Calculated properties

At the DFT-PBEsol level, Ba2 Se1 Te1 (space group No. 166) shows a crystal density of 5.211 g/cm3, a ⟨d_NN⟩ of 3.340 Å, a unit cell dimension a of 4.762 Å, a lattice constant c of 23.43 Å and a mean distance d_avg of the 6 nearest atoms from the Ba site of 3.373 Å.
At the DFT-HSE06 level, Ca3 Pb1 Sn2 Te6 (space group No. 12) (remark: without LO-TO splitting) shows a maximum zone-center phonon frequency (no LO-TO splitting) of 163 cm⁻¹.